Computed values

When YInPo2 [R-3m] is calculated with hybrid DFT (HSE06), the theoretical bandgap energy is 0.17 eV. When Sn4GeSe6 [Cc] is calculated with hybrid DFT (HSE06), the theoretical bandgap energy is 1.13 eV. When La2MnNbN5 [Cmc21] is calculated with hybrid DFT (HSE06), the theoretical bandgap energy is 0.00 eV. We ran r2SCAN+rVV10 on Ba2GeAsP [P2_1/m] and found that its theoretical bandgap energy is 0.00 eV.